r2SCAN predicts that Sc2TiN3 (space group No. 164) has a near-Fermi-level density of states (DOS, window half-width ≈ 0.2 eV) of 0.224 states/eV per atom, a polarization-averaged intraband plasma energy of 4.399 eV, a ħω_p,ab of 4.958 eV, a mean ρ_0 × λ over crystal directions of 15.69 10⁻¹⁶ Ω m², an in-plane ρ_0 × λ (⊥ c) of 12.47 10⁻¹⁶ Ω m² and a bulk resistivity × MFP, c direction of 32.47 10⁻¹⁶ Ω m².
optB86b-vdW gives NbLiCu4 (space group No. 216) (at the lattice parameters of NbPdCu4) a near-Fermi-level density of states (DOS, window half-width ≈ 0.2 eV) of 0.691 states/eV per atom.
LDA predicts that Sc2VZnN (space group No. 123) has a near-Fermi-level density of states (DOS, window half-width ≈ 0.2 eV) of 0.654 states/eV per atom, a spin polarization near the Fermi level of -7.22 % and a largest atomic spin magnetic moment of 0.924 μ_B.
HSE06 gives YAlSi (space group No. 189) a near-Fermi-level density of states (DOS, window half-width ≈ 0.2 eV) of 0.249 states/eV per atom.
PBEsol gives NiGaGe (space group No. 129) a near-Fermi-level density of states (DOS, window half-width ≈ 0.2 eV) of 0.388 states/eV per atom, a shear modulus (VRH average) of 56.21 GPa, a VRH Young's modulus of 145.1 GPa, a C11 of 176.8 GPa, a C12 of 74.68 GPa and a C13 of 72.02 GPa.
rVV10 predicts that HfNbAsP (space group No. 187) (at the lattice parameters of HfZrAsP) has a near-Fermi-level density of states (DOS, window half-width ≈ 0.2 eV) of 0.499 states/eV per atom.
LDA gives Zr2Co2NiPd (space group No. 12) a near-Fermi-level density of states (DOS, window half-width ≈ 0.2 eV) of 1.171 states/eV per atom.
SCAN gives 1T-PdSe2 a near-Fermi-level density of states (DOS, window half-width ≈ 0.2 eV) of 0.361 states/eV per atom and a mean carrier speed at the Fermi energy of 4.940 10⁵ m/s.
LDA+SOC gives TaMo2SiC4 (space group No. 156) a near-Fermi-level density of states (DOS, window half-width ≈ 0.2 eV) of 0.269 states/eV per atom.
PBEsol gives Cu2GeS3 (space group No. 44) (under uniaxial strain of -2.25% in the [010] direction, other dimensions fixed) a near-Fermi-level density of states (DOS, window half-width ≈ 0.2 eV) of 0.102 states/eV per atom, a strain energy E_s of 4.342 meV per atom and a uniaxial stress (tension positive) of -3.470 GPa.
r2SCAN gives BaAgSnSb (space group Cmcm) (on the lattice of BaCuSnSb) a near-Fermi-level density of states (DOS, window half-width ≈ 0.2 eV) of 0.325 states/eV per atom.
PBEsol predicts that Ti4GePN2 (space group No. 187) (at the lattice parameters of V4GePN2) has a near-Fermi-level density of states (DOS, window half-width ≈ 0.2 eV) of 0.375 states/eV per atom.